DFT results

Within r2SCAN with a full core hole, an O atom (neighbours Ga at 1.83 Å (which has 4 O), Ga at 1.83 Å (4 O), Zn at 2.03 Å (4 O)) in a-InGaZnO4 (low density, 5.24 g/cc) (quenched sample no. 4, free of defects, convolved with a 1 eV broadening function, energies calibrated on the observed peak of ZnO) (remark: such values missed their lab check; a learned potential made the glass) is found to have an onset energy of the oxygen K-edge NEXAFS spectrum at the 0.25 Mb level of 532.26 eV, a center of gravity of the O K-edge absorption from 528 to 548 eV of 538.77 eV and an O K-edge absorption peak energy (single peak) of 535.6 eV.